Calculated properties

Crystal; Symmetry; Method; Result
NASICON-type silver titanium phosphate; -; HSE; calculated band gap 3.7 eV
C₂₈H₃₂MnN₁₀O₈; P-1; r2SCAN+rVV10; mean electron mass 24.00 electron masses
CdNi(TeO₃)₂; P1; r2SCAN+U; "electrons per atom (filled shells, Cd 4d) 9.9; band centre from the valence band top (filled shells, Cd 4d) -7.41 eV; electrons per atom (filled shells, Ni 3d) 8.2; band centre from the valence band top (filled shells, Ni 3d) -3.13 eV; electrons per atom (filled shells, Te 5s) 1.4; band centre from the valence band top (filled shells, Te 5s) -8.55 eV"
Ba8Ga2Sn; C2/m; r²SCAN; "field gradient Vzz (Ga) -4.15 ×10²¹ V/m²; field gradient's asymmetry (Ga) 0.74; quadrupole coupling size (Ga) 17.2 MHz; highest NQR line (Ga) 9.34 MHz; field gradient Vzz (Sn) 8.24 ×10²¹ V/m²; field gradient's asymmetry (Sn) 0.92"
C₁₆H₂₈N₆O₁₈P₄Zn₂; P-1; HSE; "calculated least direct gap 5.44 eV; calculated band gap with spin-orbit coupling 5.42 eV"
Tm₂S₂ICl; Pmm2; r2SCAN+rVV10; "hole density of states mass 1.4 m_e; effective density of valence states at 300 K 4.4e+19 per cm³; distance to the next valence band 0.17 eV"
Ba₂VSe₃F₂; Pnma; r²SCAN; "nearest neighbours (V–Se) 2.30 Å; nearest neighbours (Ba–F) 2.66 Å"
C₈H₇F₃O; P2₁2₁2₁; r2SCAN+rVV10 shifted to the HSE06 gap; "refractive index at long wavelengths 1.64; electronic permittivity 2.67; refractive index at 589 nm 1.67; birefringence at long wavelengths 0.098; birefringence at 589 nm 0.109; Abbe number 29"
Lu₃SnC; Pm-3m; r²SCAN; "electrons per atom (filled shells, Lu 5d) 2.1; electrons per atom (filled shells, Lu 4f) 14; band centre from the Fermi level (filled shells, Lu 4f) -5.24 eV; electrons per atom (filled shells, Sn 5s) 1.2; band centre from the Fermi level (filled shells, Sn 5s) -8.28 eV; electrons per atom (filled shells, Sn 5p) 3.1"
LuCu₆O₈I; Fm-3m; r²SCAN; states at Fermi level with spin-orbit coupling 0.22 per eV per atom
La₅Sn₃I; P6₃/mcm; r²SCAN; "absorption of a small sphere in water (400 to 700 nm) 16 μm²/μm³; absorption of a small sphere in water (700 to 1350 nm) 5.8 μm²/μm³"
Ca₂Mg₂GeSi; P-6m2; r²SCAN; resistivity times mean free path along worst axis 78.5 ×10⁻¹⁶ Ω m²
AgNbO(SeO3)2; Cmcm; r2SCAN+rVV10; "elastic constant (C11) 62.8 GPa; elastic constant (C12) 35.5 GPa; elastic constant (C13) 23.0 GPa; elastic constant (C22) 63.1 GPa; elastic constant (C23) 23.4 GPa; elastic constant (C33) 221 GPa"
C8H5BrN2S; P-1; r2SCAN+rVV10; energy of formation 0.1 eV per atom
ErNiAl₂; Cmcm; r²SCAN; energy of formation -0.7 eV per atom
CdZr₄(PO₄)₆; R-3; r2SCAN shifted to the HSE06 gap; "refractive index at long wavelengths 1.67; electronic permittivity 2.80; refractive index at 589 nm 1.69; birefringence at long wavelengths 0.013; birefringence at 589 nm 0.014; Abbe number 48"
CuGaAl₆; P4/mmm; r²SCAN; "field gradient Vzz (Cu) 0.12 ×10²¹ V/m²; field gradient's asymmetry (Cu) 0.00; quadrupole coupling size (Cu) 0.659 MHz; highest NQR line (Cu) 0.329 MHz"
CsRbCO3; C2/c; r²SCAN; distance to the next valence band 0.00 eV
Y₂MnRu₃; P6₃/mmc; r²SCAN; "electrons per atom (filled shells, Y 4d) 2.1; band centre from the Fermi level (filled shells, Y 4d) -2.13 eV; electrons per atom (filled shells, Mn 3d) 5.5; band centre from the Fermi level (filled shells, Mn 3d) -2.90 eV; electrons per atom (filled shells, Ru 4d) 7.4; band centre from the Fermi level (filled shells, Ru 4d) -2.30 eV"
YAg₂Sn₂; P4/nmm; r²SCAN; "unscreened plasma energy of free electrons 4.12 eV; least unscreened plasma energy over polarisations 1.66 eV; lowest plasmon 12.32 eV; plasmonic quality −ε1/ε2 at 633 nm 0.10; sunlight absorbed by an opaque piece 40 %; daylight through a 10 nm film 20 %"
ScCu5Ga2; P4/mmm; r²SCAN; "mean Bader charge (Sc) 1.50 e; mean Bader charge (Cu) -0.25 e; mean Bader charge (Ga) -0.12 e"
Ag3InZrTe4; P-43m; r2SCAN+rVV10; "energy above hull 177 meV/atom; cohesive energy 3.45 eV/atom; density 5.66 g/cm³; formation energy with spin-orbit coupling -0.312 eV/atom"
C₉H₁₄Br₂N₄; P2₁/m; r2SCAN+rVV10; "mean Bader charge (C) 0.55 e; mean Bader charge (H) 0.14 e; mean Bader charge (N) -1.34 e; mean Bader charge (Br) -0.76 e"
YMg₂Al; P4/mmm; r²SCAN; "elastic constant (C11) 76.2 GPa; elastic constant (C12) 62.5 GPa; elastic constant (C13) 26.6 GPa; elastic constant (C33) 96.2 GPa; elastic constant (C44) 49.4 GPa; elastic constant (C66) 61.2 GPa"